DFT results

crystal  space group  theory  remark  net magnetization [μB/atom]
AlTiS₃  R32  r2SCAN+rVV10  -  0.20
Zr3Ti2Mn3  P63/mcm  r²SCAN  -  0.55
Mn₉CoGe₄  I222  r²SCAN  -  0.11
BF₃  P2₁/c  r²SCAN  -  0.00
HfNi₃B₂  P6/mmm  r²SCAN  -  0.18
Al₄As₂Se₃  Pnma  r2SCAN+rVV10  -  0.00
V2SiO4  Pnma  r2SCAN+U  the magnetic order is undecided  0.00
Cu₂VO₃  P1̄  r2SCAN+U  the magnetic order is undecided  0.17
Ba₂Sr₂BeO₅  C2/m  r²SCAN  -  0.00
Ga2Sn2O3  Cmm2  r2SCAN+rVV10  -  0.00
Pt₄Si  Cmmm  r²SCAN  -  0.00
HfZrSn₂O₆  R3m  r2SCAN+rVV10  -  0.00
Cu₂RuO₅  P2/m  r²SCAN  -  0.02
Ba₂Sb  P2₁/c  r2SCAN+rVV10  -  0.00
Ni3BiN  P63/mmc  r2SCAN+rVV10  the magnetic order is undecided  0.00
Ca2Au2O3  P4/mmm  r²SCAN  -  0.00
ZrGaSi2  Cmcm  r²SCAN  -  0.00
WCuSi  Pbcm  r²SCAN  -  0.00
Y₂RhSb  Pnma  r²SCAN  -  0.11
CuZr₂N₃  Immm  r²SCAN  -  0.00
NbF  P3₁  r²SCAN  -  0.00
CaNiPd₄  P6̄m2  r²SCAN  -  0.00
Y2CoSe2F4  P-1  r2SCAN+rVV10  -  0.00
LaMnFeCrN₄  P1  r²SCAN  the magnetic order is undecided  0.09